When Pt3CuNiAl3 (I4mm, No. 107) (+2% biaxial strain in the (100) plane) is calculated with r2SCAN, the electronic density of states near the Fermi level (within about 0.4 eV) is 0.433 states/eV per atom, the strain-induced change in total energy is 8.798 meV/atom and the average in-plane stress (tensile positive) is 5.045 GPa.
When ordered Y3RhAl2.5Ga0.5Ge2 (Amm2, No. 38) is calculated with HSE06, the electronic density of states near the Fermi level (within about 0.4 eV) is 0.224 states/eV per atom.